TaNbCSn (space group P-3m1, trigonal); DFT (PBEsol); room-temperature resistivity: 14.7 μΩ cm
Rh3Ga (space group Pm-3m); DFT (PBEsol); room-temperature resistivity: 28.6 μΩ cm
W4Nb3 (space group R-3m); DFT (PBEsol); room-temperature resistivity: 4.3 μΩ cm
TiW₆ (space group R-3m, rhombohedral); DFT (PBEsol); room-temperature resistivity: 5.0 μΩ cm
TiMoNi₂Zn₂ (space group P-3m1, trigonal); r2SCAN meta-GGA; room-temperature resistivity: 27.9 μΩ cm
TiTaAl₄ (space group Amm2, orthorhombic); r2SCAN meta-GGA; room-temperature resistivity: 15.8 μΩ cm
TaNb4 (space group I4/mmm); r2SCAN meta-GGA; room-temperature resistivity: 22.4 μΩ cm
TiSi₄TaC₆ (space group P3m1, trigonal), -1.2% biaxial strain in the (10-10) plane; DFT (PBEsol) (remark: doubtful); room-temperature resistivity: 157.3 μΩ cm
CaCu₂Zn₃ (space group P6/mmm, hexagonal); r2SCAN meta-GGA; room-temperature resistivity: 9.2 μΩ cm
SrCd₂Ag₃ (space group P6/mmm, hexagonal); DFT (PBEsol); room-temperature resistivity: 9.8 μΩ cm
YZn₂Al (space group Amm2, orthorhombic); r2SCAN meta-GGA; room-temperature resistivity: 34.4 μΩ cm
LaNiRuSi₂ (space group I-4m2, tetragonal); DFT (PBEsol); room-temperature resistivity: 19.6 μΩ cm
Ti₃HfC₂N₂ (space group Cmmm, orthorhombic); DFT (PBEsol); room-temperature resistivity: 18.2 μΩ cm
CrB-type HfAl; r2SCAN meta-GGA; room-temperature resistivity: 24.6 μΩ cm
SrRu2Ge2 (space group I4/mmm); r2SCAN meta-GGA; room-temperature resistivity: 28.0 μΩ cm
Sc₃AlC (space group P6₃/mmc, hexagonal), on the lattice of Sc3AlO; r2SCAN meta-GGA (remark: doubtful); room-temperature resistivity: 54.5 μΩ cm